r2SCAN+rVV10 predicts that the (100) orthorhombic Zr2Zn3 surface in Fdd2, No. 43 (thickness t = 9.3 Å) has a workfunction of 3.82 eV.

HISS+SOC gives the (100) orthorhombic SrAgAl2Si surface in Imm2, No. 44 (thickness t = 8.4 Å) a workfunction of 3.74 eV.

DFT-r2SCAN gives the (0001) rhombohedral Ru3Co2Ni2 surface in R-3m, No. 166 (thickness t = 14.3 Å) a workfunction of 4.65 eV.

DFT-r2SCAN gives a thin film exposing the (101) face of NiCuIn4 (film thickness ~7 Å, {111}-oriented with respect to the parent cubic axes) a workfunction of 4.22 eV.

DFT (LDA) predicts that the (110) surface of Sc8FeCu2 in C2/m (8.9 Å film) has a workfunction of 3.32 eV.

DFT-r2SCAN gives the (110) tetragonal Mg5La4Y surface in P4/mmm, No. 123 (thickness t = 11.0 Å) a workfunction of 3.15 eV.

DFT-HSE06 gives the (010) orthorhombic NiTi surface in Pnma, No. 62 (thickness t = 8.1 Å) a workfunction of 4.39 eV.

DFT-HSE06 predicts that a (110) film of Sc2Au3Ag (about 12 Å thick, with Li for the outermost Ag) has a workfunction of 4.12 eV.

DFT-r2SCAN gives a (11-20) film of VGaO2 (about 8 Å thick (on the ordered crystal's own axes), with Al for the outermost Ga) a workfunction of 3.38 eV.

r2SCAN+D3(BJ)-ATM predicts that the (100) tetragonal Ti2WB2 surface in P4/mbm, No. 127 (thickness t = 9.0 Å) has a workfunction of 3.89 eV.

DFT-r2SCAN predicts that the (101) ThCr2Si2-type BaRu2As2 surface (thickness t = 7.8 Å) has a workfunction of 4.15 eV.

vdW-DF-C09 predicts that a two-dimensional (2D) nanosheet of rhombohedral LaBr2 in R3m, No. 160 (1L) has a workfunction of 4.17 eV.

rev-vdW-DF2 gives the (100) surface of LaPdGe2Si in I4mm (8.9 Å film) a workfunction of 3.97 eV.

DFT-r2SCAN gives the (100) surface of YOs2Si2 in I4/mmm (6.2 Å film) a workfunction of 4.47 eV.

rVV10 gives a two-dimensional (2D) nanosheet of monoclinic NiNb2S4Se2 in C2/m, No. 12 (N = 2 layers) a workfunction of 5.49 eV.

AM05 gives the (010) surface of Ca2YAu2AgIn3 in Amm2 (20.3 Å film) a workfunction of 2.47 eV.